DFT results

Within SOGGA, AuBaIn$_{2}$Si (No. 107) is found to have a mean density of states in a window of roughly ±0.4 eV centred on E$_{F}$ of 0.372 states/eV per atom.
Si substituting for Ge (site 5 of 5) in Sn6CGe5 (P1) (1 in 10) was studied in LDA, where its mean density of states in a window of roughly ±0.4 eV centred on E$_{F}$ equals 0.155 states/eV per atom.
ScSn2Ge (Cmcm) was studied in LAK, where its mean density of states in a window of roughly ±0.4 eV centred on E$_{F}$ equals 0.344 states/eV per atom.
Within HISS, As$_{2}$HfNi$_{2}$ (No. 164) is found to have a mean density of states in a window of roughly ±0.4 eV centred on E$_{F}$ of 0.341 states/eV per atom.
Within SOGGA, a neutral Ru-on-Ni antisite in RuPt2NiAl4 (I4/mmm) (32-atom cell) is found to have a mean density of states in a window of roughly ±0.4 eV centred on E$_{F}$ of 0.317 states/eV per atom.
Within OFR2, neutral hydrogen in an interstitial position ($\mathrm{H_{i}}$) in Ga$_{12}$Mg (No. 204) (calculated in a cell of 26 atoms) is found to have a mean density of states in a window of roughly ±0.4 eV centred on E$_{F}$ of 0.370 states/eV per atom.
Within r2SCAN+D3(BJ), a neutral Sc-on-Ge antisite in Sc5Ge2Te2 (Cmce) (36-atom cell) is found to have a mean density of states in a window of roughly ±0.4 eV centred on E$_{F}$ of 0.822 states/eV per atom.
Within WC, In substituting for Ti (next to 9 Pd and 5 Ti) in Ti3Pd5 (P4/mmm) (16.7% In) is found to have a mean density of states in a window of roughly ±0.4 eV centred on E$_{F}$ of 0.675 states/eV per atom.
Within BEEF-vdW, FePt$_{14}$Ti (No. 123) is found to have a mean density of states in a window of roughly ±0.4 eV centred on E$_{F}$ of 1.071 states/eV per atom, a spin polarization P close to the Fermi level of -4.14 % and a largest atomic spin magnetic moment of 3.212 Bohr magnetons.
Substitutional hafnium on the zirconium site ($\mathrm{Hf_{Zr}}$) (8-fold site) in Ge$_{3}$OZr$_{5}$ (No. 162) (1 out of 30) was studied in HSE06, where its mean density of states in a window of roughly ±0.4 eV centred on E$_{F}$ equals 0.337 states/eV per atom.
Within PBEsol, N$_{4}$TiV$_{2}$Zr (No. 166) is found to have a mean density of states in a window of roughly ±0.4 eV centred on E$_{F}$ of 0.622 states/eV per atom.
Within vdW-DF-cx, BaSb (P-1) is found to have a mean density of states in a window of roughly ±0.4 eV centred on E$_{F}$ of 0.276 states/eV per atom.